Al5 As5 In2 Sb2 [R3m, No. 160] by r2SCAN+SOC -> volume 26 Å³ per atom
ordered W$_{0.5}$Mo$_{0.5}$S$_{1.5}$Se$_{0.5}$ [P3m1, No. 156] by GFN1-xTB (tight binding) -> volume 18 Å³ per atom
CrVO4-type FeVO$_{4}$, +1.5% [001]/[010] shear strain by RPBE (remark: not the ground state; doubtful: the gap is so narrow that the bands may be crossed or inverted) -> calculated band gap 0.0 eV; vs lab value: unstrained FeVO4 (phase I, P-1): band gap = 2.1 eV
Fe1 Nb1 O5 Sr1 [C2/c, No. 15] by PBE+U -> formation energy -2.8 eV per atom
Al2 La1 O6 Y1 [I$\bar{4}$2m, No. 121], under biaxial strain of -2.4% in the (001) plane by MACE-MPA-0 (machine-learned potential) -> energy relative to the unstrained cell 13.46 meV/atom, mean in-plane stress, positive in tension -8.693 GPa
Nb1 O8 Sc1 Si2 [I$\bar{4}$m2, No. 119] by HSEsol -> calculated band gap 4.5 eV
ordered Hf$_{0.5}$Zr$_{0.5}$GeO$_{4}$ [I$\bar{4}$, No. 82] by SevenNet-l3i5+D3(BJ) (machine-learned potential) -> formation energy -2.6 eV per atom
Sr2HfZrO6 [P4/mmm], on the lattice of Sr2HfTiO6 by GGA-PBE -> calculated band gap 3.8 eV